BiSb2GaSe6 in Cm, sheet, 1 layer | rVV10 | calculated minimum direct band gap 0.753 eV
TiAl in R-3m, (0001) surface, 9.1 Å film | HISS | calculated electronic band gap 0.0 eV; vs lab value: bulk TiAl (phase not stated): band gap = 0 eV (metallic, no gap)
AlNb2V3 in R-3m, W_V defect, 1/12 substitution | PBEsol | ΔE_sub 0.0 eV
Au4CuInSn6 in R3, V_Au^× defect (site 4 of 4), 24-atom supercell | r2SCAN+SOC | density of states N(E) averaged over approximately E_F ± 0.4 eV 0.389 states/eV per atom
(100) Ga2Pt2Zn surface in P4/mbm, 10.4 Å thick | HSE06 (remark: doubtful: it includes the strain energy of another functional's geometry) | surface energy per unit area 1.6 J m⁻²
BaMnWO6 in P312 | r²SCAN | harmonic mean of the directional hole effective masses 1.933 m₀ | largest local spin magnetic moment μ_spin 2.652 μ_B
(11-20) RhY2Zn6 surface in P-3m1, 11.1 Å thick | PBEsol | workfunction 4.1 eV
CuF6NiSr in C2, V_F^× defect (site 3 of 3), 27-atom supercell | r²SCAN | total magnetization of the cell 8 μ_B | largest local spin magnetic moment μ_spin 1.754 μ_B
Cu2GeMgSe4 in I-42m, Cu_Mg^× defect, 32 atoms per supercell, pure elements as reference | r2SCAN+D3(BJ) | formation energy E_f 2.4 eV
monoclinic U-Fe-Al compound UFe8Al4 in C2/m, neutral U antisite on the Fe site (site 1 of 2), 26-atom cell | LDA (remark: doubtful) | density of states N(E) averaged over approximately E_F ± 0.4 eV 1.267 states/eV per atom | spin polarization near the Fermi level -22.70 % | total magnetization of the cell 12.55 μ_B | largest local spin magnetic moment μ_spin 1.792 μ_B
Zr2Ti2TeSe4S3 in Pm | OFR2 | density of states N(E) averaged over approximately E_F ± 0.4 eV 0.264 states/eV per atom
(100) Ag2BaGe2 surface in I4/mmm, 6.8 Å thick | r²SCAN | density of states N(E) averaged over approximately E_F ± 0.2 eV 0.416 states/eV per atom
KLiO in Cmce | HSE06 | V/N 15 Å³ per atom
NaHgPS4 in I-4, (100) surface, 15.9 Å film | HISS (remark: doubtful: the cells may differ in a second way, such as a distortion that only some of them made, so their differences needn't come from the stated change) | E_vac − E_VBM 6.6 eV
Sb5Se8 in F-43m | PBEsol | E_f -0.2 eV atom⁻¹
C2Ge2Nb3Ti in P3m1 | r²SCAN | V/N 14 Å³ per atom
(010) BiClMnS2 surface in Pnma, 7.7 Å thick | LDA (remark: not the ground state) | net magnetic moment μ 1.0 μB per atom
SrCu in R-3m | r²SCAN | density of states N(E) averaged over approximately E_F ± 0.2 eV 0.544 states/eV per atom
Pd5NiGeSi2 in Amm2, (010) surface, 22.5 Å film | PBEsol | surface energy per unit area 1.7 J m⁻²
Au4Si, (110)-oriented film, approximately 8 Å thick, with Cd on the outermost Au sites | HSE06 | calculated electronic band gap 0.0 eV
CdSeTeZn in Pmn21, In_Zn defect, 1/8 substitution | r²SCAN | calculated maximum bandgap in the neighbourhood of the Fermi energy 0.635 eV | calculated electronic gap between occupied and empty levels 0.000 eV
AlPd3 in I4/mcm | r²SCAN | E_f -0.6 eV atom⁻¹
Cu4Pt3 in R3, Ni_Cu defect (site 1 of 2), 1/16 substitution | r²SCAN | unit cell dimension a 7.011 angstrom | lattice constant c 6.553 angstrom | average distance from the dopant site to its 12 nearest neighbors 2.643 angstrom | change in cell volume per atom -0.330 %
CrAg3Se4 in P-43m | vdW-DF | density of states N(E) averaged over approximately E_F ± 0.4 eV 0.541 states/eV per atom | spin polarization near the Fermi level 43.59 % | largest local spin magnetic moment μ_spin 1.836 μ_B